Computed values

Cu16ZnFe7Sn8Se32 (space group I-42m) by r²SCAN → atomic volume 23.0 Å³ per atom
Ca4TiN4 (space group P-1) by GW (G0W0 from r2SCAN) → calculated E_g 2.63 eV
K2Ge2O5 (space group Cc) by r2SCAN+rVV10 → self-trapped electron level depth 2.16 eV, self-trapping energy E_ST for electrons 0.03 eV
lithium osmium oxide (Li2OsO4) (space group P-1) by r2SCAN+rVV10 → formation enthalpy -1.65 eV per atom
lithium tantalum oxide (Li2TaO3) (space group Immm), (101) surface plane by r2SCAN+rVV10 → γ_surf 1.22 J m⁻²
C2Hf3O (space group C2/m), N interstitial defect (N_i) by r²SCAN → net cell magnetic moment change ΔM for one added N atom 0.00 Bohr magnetons
Heusler LiAg2Sn (space group Fm-3m), (331) surface by r²SCAN → γ_surf 0.73 J m⁻²
CuSbSe (space group Pnma), (301) surface by r2SCAN+rVV10 → WF 4.78 eV